PET-OMat-S (machine-learned potential) gives a substitutional Cu impurity at the Ni site in tetragonal MgNiAu<sub>6</sub> (space group P4/mmm) (site fraction 1/4) a substitution energy E<sub>sub</sub> of -0.44 eV.
PET-OMat-S (machine-learned potential) predicts that a substitutional Ge impurity at the Ta site in 1T-TaS<sub>2</sub> (site fraction 1/9) (remark: doubtful: it includes the strain energy of another functional's geometry) has a substitution energy E<sub>sub</sub> of 2.50 eV.
MACE-MPA-0 (machine-learned potential) gives a substitutional Hg impurity at the In site in wolframite InTaO<sub>4</sub> (space group P2/c) (site fraction 1/8) a substitution energy E<sub>sub</sub> of 3.83 eV.
SOGGA predicts that a substitutional In impurity at the Mg site (3-fold site) in monoclinic Ca<sub>3</sub>Mg<sub>7</sub>Zn<sub>4</sub> (space group C2/m) (site fraction 1/21) (remark: doubtful: it includes the strain energy of another functional's geometry) has a substitution energy E<sub>sub</sub> of -0.53 eV.
r²SCAN+rVV10 predicts that a substitutional Ga impurity at the Mn site in trigonal MnTe<sub>2</sub> (space group P-3m1) (site fraction 1/9) has a substitution energy E<sub>sub</sub> of 1.13 eV.
HSE06 gives a substitutional P impurity at the S site in a sheet of NbS<sub>2</sub> (site fraction 1/24) (remark: doubtful: it includes the strain energy of another functional's geometry) a substitution energy E<sub>sub</sub> of 0.54 eV.
HSE06 predicts that a substitutional Ge impurity at the Ga site in tetragonal CdGa<sub>2</sub>O<sub>4</sub> (space group P-42m) (site fraction 1/8) (remark: doubtful: it includes the strain energy of another functional's geometry) has a substitution energy E<sub>sub</sub> of 1.48 eV.
AM05 predicts that a substitutional Ir impurity at the Cu site in chalcopyrite-type CuPN<sub>2</sub> (site fraction 1/10) (remark: doubtful: it includes the strain energy of another functional's geometry) has a substitution energy E<sub>sub</sub> of 3.69 eV.